Computed values

With PBEsol on HSE06 geometries, we obtain for interstitial H (charge +1; 1.7 Å into the amorphous SiO2 from the interface; nearest its centre are H at 0.0 Å, O at 1.0 Å and Si at 2.3 Å) in a stack of a-Hf0.5Zr0.5O2/a-SiO2 stack (remark: atoms' shifts narrowly missed their lab check; one small model of the interface) an initial-state contribution to the defect-induced Hf 4f binding-energy shift of an atom 2.8 Å from the defect's center of 0.63 eV, a defect-induced ΔEB(Si 2p) (initial state, one atom 2.9 Å from the defect center, lower of 2 distinct values there) of 0.37 eV, an initial-state Si 2p core-electron binding energy shift (ΔCEBE) induced by the defect on one atom lying 2.9 Å from its centre, the higher in value of 2 classes at that radius of 0.47 eV, an initial-state contribution to the defect-induced O 1s binding-energy shift of an atom 3.1 Å from the defect's center of 0.22 eV, a defect-induced ΔEB(O 1s) (initial state, one atom 3.2 Å from the defect center, lower of 2 distinct values there) of 0.22 eV and an initial-state O 1s core-electron binding energy shift (ΔCEBE) induced by the defect on one atom lying 3.2 Å from its centre, the higher in value of 2 classes at that radius of 0.44 eV. Calculations on an O vacancy (4.4 Å into the monoclinic HfO2(010) from the electrode's outer plane; nearest its centre are Hf at 2.0 Å, Hf at 2.0 Å and Hf at 2.1 Å) in a stack of monoclinic HfO2(010) between TiN(001) electrodes with PBEsol on r2SCAN geometries (remark: atoms' shifts narrowly missed their lab check; one small model of the interface; the stack has a lower, rebuilt form) yield a defect-induced ΔEB(Hf 4f) (initial state, one atom 2.0 Å from the defect center, lower of 2 distinct values there) of -0.16 eV, an initial-state Hf 4f core-electron binding energy shift (ΔCEBE) induced by the defect on one atom lying 2.0 Å from its centre, the higher in value of 2 classes at that radius of -0.03 eV, an initial-state contribution to the defect-induced Hf 4f binding-energy shift of an atom 2.1 Å from the defect's center of -0.25 eV, an initial-state contribution to the defect-induced O 1s binding-energy shift of an atom 2.4 Å from the defect's center of 0.39 eV, an initial-state contribution to the defect-induced Hf 4f binding-energy shift of an atom 2.5 Å from the defect's center of -0.30 eV and an initial-state contribution to the defect-induced O 1s binding-energy shift of an atom 2.5 Å from the defect's center of 0.08 eV. Calculations on an O vacancy with added 2 H (charge +2; 1.4 Å into the amorphous HfO2 from the interface; nearest its centre are Hf at 1.8 Å, O at 2.0 Å and Si at 2.1 Å) in a stack of HfO2 on Si(001) with PBEsol on HSE06 geometries (remark: atoms' shifts narrowly missed their lab check; one small model of the interface; the passivant doesn't stay bonded at the defect) yield an initial-state contribution to the defect-induced Hf 4f binding-energy shift of an atom 1.8 Å from the defect's center of 0.77 eV, an initial-state contribution to the defect-induced O 1s binding-energy shift of an atom 2.0 Å from the defect's center of 0.60 eV, an initial-state contribution to the defect-induced Si 2p binding-energy shift of an atom 2.1 Å from the defect's center of -0.04 eV, an initial-state contribution to the defect-induced O 1s binding-energy shift of an atom 2.1 Å from the defect's center of 1.71 eV, an initial-state contribution to the defect-induced O 1s binding-energy shift of an atom 2.2 Å from the defect's center of 1.65 eV and an initial-state contribution to the defect-induced Si 2p binding-energy shift of an atom 2.2 Å from the defect's center of -0.13 eV. With PBEsol on r2SCAN geometries, we obtain for Si on Mo's site (0.4 Å into the electrode from the electrode's outer plane; nearest its centre are Si at 0.0 Å, Mo at 2.5 Å and Mo at 2.5 Å) in a stack of monoclinic HfO2(010) between Mo(110) electrodes with 5.6 more O per nm² (remark: atoms' shifts narrowly missed their lab check; one small model of the interface; includes a wider rearrangement of the stack) an initial-state contribution to the defect-induced Hf 4f binding-energy shift of an atom 3.5 Å from the defect's center of 0.11 eV and an initial-state contribution to the defect-induced Mo 3d binding-energy shift of an atom 4.0 Å from the defect's center of -0.01 eV.